DFT results

Compound & Theory & Remark & Mo vacancy formation energy [eV] & Self-interstitial formation energy E_f^SIA of Mo [eV] \\
\hline
Mo self-diffusion along the Σ5 (001) twist grain boundary in bcc Mo & RPBE & the same calculation in r2SCAN missed its lab check & 1.36 & 1.90 \\